{"formula": "IrRhPt₂O₈", "sg": "Immm", "xc": "PBE", "average distance between Ir and its 6 nearest neighbours [Å]": 1.990}
{"formula": "Pt₃IrSi₄", "sg": "Cm", "xc": "r2SCAN", "average distance between Ir and its 6 nearest neighbours [Å]": 2.478}
{"formula": "sodium iridate", "sg": "C2/m", "xc": "PBE", "average distance between Ir and its 6 nearest neighbours [Å]": 2.064}